* Ca4Th3PuN8 [R-3m]: hybrid DFT (HSE06) calculated band gap 1.67 eV
* Ir₂Mg₅Y [Immm]: DFT (r2SCAN) states at Fermi level with spin-orbit coupling 0.34 per eV per atom, cohesive energy with spin-orbit coupling 3.55 eV/atom